Computed values

At the r²SCAN+rVV10 level, Rb2CuGeCl5 (space group Cmc21) shows a Cu–Cl nearest-neighbor distance of 2.23 Å, a Ge–Cl nearest-neighbor distance of 2.38 Å and a Rb–Cl nearest-neighbor distance of 3.16 Å.
According to r²SCAN+U, monoclinic MgNb₂V₂O₈ (magnesium niobium vanadium oxide) (space group C2) has a mean atomic volume of 12.8 Å³ per atom.